| Compound | Case | Theory | Remark | Net s spin on the atom (in its PAW sphere) [electrons] | Net p spin on the atom (in its PAW sphere) [electrons] |
|---|---|---|---|---|---|
| glassy InGaZnO4 | O atom (neighbours Zn at 1.97 Å (which has 5 O), In at 2.17 Å (4 O), In at 2.17 Å (5 O), In at 2.21 Å (5 O); 3.07 Å from the defect) at an O vacancy (charge +1; the missing O was bonded to 2 In, 1 Ga and 1 Zn; nearest metals In at 2.1 Å, In at 2.2 Å, Ga at 2.4 Å, Zn at 2.5 Å and In at 3.2 Å) | HSE06 on r2SCAN geometries | a learned potential made the glass; this form is never the stable one in HSE06 | 0.010 | 0.072 |